[r2SCAN+U] MnS3O9 (Cc): compression modulus = 18 GPa
[r2SCAN meta-GGA] ZnSc2GeO6 (R3): compression modulus = 153 GPa
[r2SCAN meta-GGA] Ga3ZnAs4 (I-42m): compression modulus = 70 GPa
[r2SCAN meta-GGA] ZnCuRuSc (Pmmm): compression modulus = 143 GPa
[r2SCAN+U] TiMn3MgO8 (Cm): compression modulus = 131 GPa
[r2SCAN meta-GGA] Al4GaAg3Ba2 (P-4m2): compression modulus = 56 GPa
[r2SCAN meta-GGA] AuCuPd6 (P4/mmm): compression modulus = 175 GPa
[r2SCAN meta-GGA] Y3Ag3TiS8 (R-3m): compression modulus = 63 GPa
[r2SCAN meta-GGA] PdAsS (P2_13): compression modulus = 110 GPa
[r2SCAN+rVV10] CoPt3Te8 (C2/m): compression modulus = 54 GPa
[r2SCAN meta-GGA] In3Au4Y (R-3m): compression modulus = 78 GPa
[r2SCAN+rVV10] PtTaTe5 (Cmcm): compression modulus = 37 GPa